Relaxed structures from a DFT study of these cases:
- the etch step (*Si)3SiCl + F(g) → Si-F-Si, with the radical bridging the two atoms whose bond has parted (F• breaking the Si-Si back bond) on Si(111), with one Cl on each top Si atom
- the etch step F(g) → F (on the site's own Si), with none of the surface's bonds parted (the first reaction of F• near the Si-Si back bond of (*Si)3SiCl) on Si(111), with one Cl on each top Si atom

They can include metastable forms and reference structures, such as a clean host or a free molecule. Learned potentials proposed many of the starting structures, and made any amorphous part.

A slab (Cl9FH9Si54, net moment 1 μB), relaxed in r2SCAN+rVV10 with the first 27 atoms held:
73
Lattice="11.531 0 0 -5.7655 9.9861 0 0 0 27.5" pbc="T T F"
H 1.921 1.11 6
H 5.765 1.11 6
H 9.609 1.11 6
H 0 4.439 6
H 3.843 4.439 6
H 7.687 4.439 6
H -1.922 7.767 6
H 1.921 7.767 6
H 5.765 7.767 6
Si 1.922 1.11 7.495
Si 5.765 1.11 7.495
Si 9.609 1.11 7.495
Si 0 4.438 7.495
Si 3.844 4.438 7.495
Si 7.687 4.438 7.495
Si -1.922 7.767 7.495
Si 1.922 7.767 7.495
Si 5.766 7.767 7.495
Si 0 0 8.28
Si 3.844 0 8.28
Si 7.687 0 8.28
Si -1.922 3.329 8.28
Si 1.922 3.329 8.28
Si 5.766 3.329 8.28
Si -3.844 6.657 8.28
Si 0 6.657 8.28
Si 3.844 6.657 8.28
Si 0.001 0 10.628
Si 7.688 0.001 10.628
Si -1.921 3.329 10.629
Si 1.922 3.327 10.628
Si 5.768 3.331 10.628
Si -0.001 6.656 10.629
Si 3.844 6.658 10.629
Si 7.685 6.655 10.63
Si -1.918 9.981 10.627
Si 0 2.218 11.416
Si 3.847 2.217 11.408
Si 7.688 2.219 11.418
Si -1.923 5.547 11.419
Si 1.923 5.547 11.413
Si 5.761 5.548 11.426
Si -3.841 8.876 11.411
Si 0.004 8.874 11.418
Si 3.844 8.878 11.414
Si 0.001 2.22 13.771
Si 3.851 2.204 13.762
Si 7.691 2.222 13.772
Si -1.924 5.548 13.774
Si 1.917 5.554 13.769
Si 5.773 5.554 13.786
Si -3.838 8.874 13.762
Si 0.004 8.874 13.774
Si 3.846 8.88 13.766
Si 1.922 1.108 14.539
Si 5.774 1.107 14.547
Si 9.611 1.11 14.544
Si -0.001 4.438 14.545
Si 3.836 4.432 14.529
Si -1.92 7.767 14.546
Si 1.929 7.769 14.548
Si 5.767 7.782 14.548
Si 7.689 4.436 14.559
Cl 1.929 1.105 16.597
Cl 5.775 1.095 16.604
Cl 9.608 1.112 16.602
Cl 3.768 4.265 16.595
Cl -0.002 4.437 16.603
Cl 7.659 4.441 16.609
Cl 1.958 7.733 16.603
Cl -1.92 7.765 16.603
Cl 5.782 7.817 16.593
F 4.874 5.397 18.184

A slab (Cl9FH9Si54, net moment 1 μB), relaxed in r2SCAN+rVV10 with the first 27 atoms held:
73
Lattice="11.531 0 0 -5.7655 9.9861 0 0 0 27.5" pbc="T T F"
H 1.921 1.11 6
H 5.765 1.11 6
H 9.609 1.11 6
H 0 4.439 6
H 3.843 4.439 6
H 7.687 4.439 6
H -1.922 7.767 6
H 1.921 7.767 6
H 5.765 7.767 6
Si 1.922 1.11 7.495
Si 5.765 1.11 7.495
Si 9.609 1.11 7.495
Si 0 4.438 7.495
Si 3.844 4.438 7.495
Si 7.687 4.438 7.495
Si -1.922 7.767 7.495
Si 1.922 7.767 7.495
Si 5.766 7.767 7.495
Si 0 0 8.28
Si 3.844 0 8.28
Si 7.687 0 8.28
Si -1.922 3.329 8.28
Si 1.922 3.329 8.28
Si 5.766 3.329 8.28
Si -3.844 6.657 8.28
Si 0 6.657 8.28
Si 3.844 6.657 8.28
Si 0.001 0 10.628
Si 7.688 0 10.628
Si -1.921 3.328 10.628
Si 1.922 3.327 10.628
Si 5.768 3.33 10.628
Si -0.001 6.657 10.628
Si 3.844 6.658 10.628
Si 7.685 6.655 10.63
Si -1.919 9.982 10.627
Si 0.001 2.218 11.416
Si 3.846 2.217 11.41
Si 7.688 2.219 11.417
Si -1.923 5.547 11.417
Si 1.923 5.548 11.412
Si 5.761 5.546 11.426
Si -3.842 8.876 11.413
Si 0.003 8.875 11.419
Si 3.844 8.877 11.414
Si 0.002 2.219 13.77
Si 3.851 2.205 13.764
Si 7.692 2.221 13.771
Si -1.922 5.548 13.771
Si 1.917 5.555 13.767
Si 5.773 5.552 13.786
Si -3.839 8.873 13.764
Si 0.003 8.875 13.774
Si 3.846 8.879 13.767
Si 1.922 1.108 14.54
Si 5.774 1.107 14.548
Si 9.612 1.11 14.545
Si 0 4.438 14.544
Si 3.835 4.432 14.53
Si -1.92 7.767 14.546
Si 1.928 7.77 14.548
Si 7.692 4.435 14.556
Si 5.766 7.778 14.55
Cl 1.928 1.104 16.598
Cl 5.772 1.107 16.605
Cl 9.609 1.11 16.602
Cl 3.744 4.307 16.6
Cl -0.001 4.438 16.601
Cl 7.679 4.436 16.605
Cl 1.948 7.743 16.604
Cl -1.923 7.764 16.604
Cl 5.774 7.803 16.596
F 4.992 5.283 18.19

A slab (Cl9FH9Si54, net moment 1 μB), relaxed in r2SCAN+rVV10 with the first 27 atoms held:
73
Lattice="11.531 0 0 -5.7655 9.9861 0 0 0 25" pbc="T T F"
H 1.921 1.11 6
H 5.765 1.11 6
H 9.609 1.11 6
H 0 4.439 6
H 3.843 4.439 6
H 7.687 4.439 6
H -1.922 7.767 6
H 1.921 7.767 6
H 5.765 7.767 6
Si 1.922 1.11 7.495
Si 5.765 1.11 7.495
Si 9.609 1.11 7.495
Si 0 4.438 7.495
Si 3.844 4.438 7.495
Si 7.687 4.438 7.495
Si -1.922 7.767 7.495
Si 1.922 7.767 7.495
Si 5.766 7.767 7.495
Si 0 0 8.28
Si 3.844 0 8.28
Si 7.687 0 8.28
Si -1.922 3.329 8.28
Si 1.922 3.329 8.28
Si 5.766 3.329 8.28
Si -3.844 6.657 8.28
Si 0 6.657 8.28
Si 3.844 6.657 8.28
Si 0.001 0 10.628
Si 7.688 0 10.627
Si -1.921 3.329 10.628
Si 1.922 3.327 10.628
Si 5.768 3.33 10.628
Si -0.001 6.657 10.628
Si 3.844 6.658 10.629
Si 7.685 6.655 10.631
Si -1.919 9.982 10.627
Si 0.001 2.219 11.416
Si 3.846 2.218 11.41
Si 7.689 2.219 11.417
Si -1.923 5.547 11.418
Si 1.923 5.548 11.412
Si 5.761 5.546 11.426
Si -3.842 8.876 11.413
Si 0.003 8.875 11.418
Si 3.844 8.877 11.414
Si 0.002 2.22 13.77
Si 3.852 2.205 13.763
Si 7.692 2.221 13.771
Si -1.922 5.548 13.772
Si 1.917 5.555 13.767
Si 5.774 5.552 13.786
Si -3.839 8.874 13.765
Si 0.003 8.875 13.774
Si 3.846 8.879 13.767
Si 1.923 1.108 14.54
Si 5.774 1.108 14.547
Si 9.612 1.11 14.544
Si 0 4.438 14.544
Si 3.836 4.432 14.531
Si -1.92 7.767 14.546
Si 1.928 7.77 14.547
Si 7.692 4.435 14.556
Si 5.766 7.778 14.551
Cl 1.929 1.108 16.598
Cl 5.772 1.107 16.604
Cl 9.61 1.11 16.602
Cl 3.738 4.305 16.599
Cl 0 4.437 16.602
Cl 7.675 4.436 16.605
Cl 1.948 7.743 16.604
Cl -1.92 7.765 16.604
Cl 5.772 7.797 16.597
F 4.985 5.274 18.199

A slab (Cl9FH9Si54, net moment 1 μB), relaxed in r2SCAN+rVV10 with the first 27 atoms held:
73
Lattice="11.531 0 0 -5.7655 9.9861 0 0 0 25" pbc="T T F"
H 1.921 1.11 6
H 5.765 1.11 6
H 9.609 1.11 6
H 0 4.439 6
H 3.843 4.439 6
H 7.687 4.439 6
H -1.922 7.767 6
H 1.921 7.767 6
H 5.765 7.767 6
Si 1.922 1.11 7.495
Si 5.765 1.11 7.495
Si 9.609 1.11 7.495
Si 0 4.438 7.495
Si 3.844 4.438 7.495
Si 7.687 4.438 7.495
Si -1.922 7.767 7.495
Si 1.922 7.767 7.495
Si 5.766 7.767 7.495
Si 0 0 8.28
Si 3.844 0 8.28
Si 7.687 0 8.28
Si -1.922 3.329 8.28
Si 1.922 3.329 8.28
Si 5.766 3.329 8.28
Si -3.844 6.657 8.28
Si 0 6.657 8.28
Si 3.844 6.657 8.28
Si -0.001 0 10.627
Si 3.844 0 10.627
Si -1.921 3.328 10.628
Si 1.922 3.329 10.628
Si 5.764 3.331 10.629
Si -3.845 6.658 10.629
Si 0.002 6.659 10.628
Si 3.849 6.654 10.632
Si 1.92 9.982 10.627
Si 0.001 2.218 11.414
Si 3.844 2.218 11.413
Si 7.686 2.217 11.406
Si -1.921 5.548 11.408
Si 1.924 5.548 11.413
Si 5.772 5.545 11.434
Si -3.842 8.878 11.412
Si -0.002 8.877 11.418
Si 3.844 8.875 11.411
Si 0 2.219 13.769
Si 3.84 2.219 13.767
Si 7.682 2.203 13.761
Si -1.912 5.559 13.763
Si 1.923 5.551 13.766
Si 5.755 5.554 13.8
Si -3.845 8.88 13.765
Si -0.001 8.876 13.774
Si 3.84 8.874 13.763
Si 1.922 1.109 14.542
Si 5.758 1.108 14.545
Si 9.611 1.106 14.537
Si 0.004 4.437 14.538
Si 7.701 4.429 14.515
Si -1.926 7.772 14.545
Si 1.922 7.766 14.543
Si 3.834 4.43 14.554
Si 5.767 7.783 14.551
Cl 1.928 1.108 16.601
Cl 5.768 1.122 16.603
Cl 9.611 1.1 16.597
Cl 7.87 4.302 16.591
Cl 0.009 4.438 16.598
Cl 3.817 4.421 16.602
Cl -1.943 7.746 16.603
Cl 1.923 7.766 16.602
Cl 5.758 7.824 16.598
F 6.489 5.208 18.024

A slab (Cl9FH9Si54), relaxed in r2SCAN+rVV10 with the first 27 atoms held:
73
Lattice="11.531 0 0 -5.7655 9.9861 0 0 0 27.5" pbc="T T F"
H 1.921 1.11 6
H 5.765 1.11 6
H 9.609 1.11 6
H 0 4.439 6
H 3.843 4.439 6
H 7.687 4.439 6
H -1.922 7.767 6
H 1.921 7.767 6
H 5.765 7.767 6
Si 1.922 1.11 7.495
Si 5.765 1.11 7.495
Si 9.609 1.11 7.495
Si 0 4.438 7.495
Si 3.844 4.438 7.495
Si 7.687 4.438 7.495
Si -1.922 7.767 7.495
Si 1.922 7.767 7.495
Si 5.766 7.767 7.495
Si 0 0 8.28
Si 3.844 0 8.28
Si 7.687 0 8.28
Si -1.922 3.329 8.28
Si 1.922 3.329 8.28
Si 5.766 3.329 8.28
Si -3.844 6.657 8.28
Si 0 6.657 8.28
Si 3.844 6.657 8.28
Si -1.92 3.326 10.627
Si 1.905 3.342 10.63
Si 5.79 3.34 10.629
Si -3.836 6.648 10.626
Si -0.001 6.649 10.628
Si 3.849 6.666 10.628
Si -5.764 9.982 10.623
Si -1.916 9.982 10.625
Si 1.927 9.985 10.624
Si 0.005 2.209 11.398
Si 3.855 2.243 11.352
Si 7.704 2.21 11.397
Si -1.911 5.532 11.412
Si 1.939 5.552 11.406
Si 5.77 5.552 11.406
Si -3.833 8.867 11.373
Si 0.013 8.865 11.373
Si 3.855 8.879 11.397
Si 3.862 1.795 13.634
Si 0.015 2.199 13.746
Si 7.699 2.201 13.745
Si -3.815 8.796 13.712
Si 0.01 8.794 13.71
Si 3.858 8.878 13.746
Si -1.902 5.5 13.768
Si 1.882 5.578 13.763
Si 5.839 5.574 13.76
Si 1.873 0.985 14.506
Si 5.855 0.98 14.5
Si 9.625 1.101 14.521
Si -1.897 7.71 14.526
Si 1.935 7.79 14.517
Si 5.791 7.789 14.517
Si 0.024 4.397 14.555
Si 7.71 4.4 14.553
F 3.865 3.219 14.761
Si 3.862 4.944 14.777
Cl 2.006 1.125 16.558
Cl 5.734 1.116 16.554
Cl 9.633 1.115 16.586
Cl 0.057 4.409 16.618
Cl 7.688 4.409 16.616
Cl -1.891 7.751 16.588
Cl 1.848 7.899 16.577
Cl 5.887 7.9 16.576
Cl 3.869 5.12 16.798
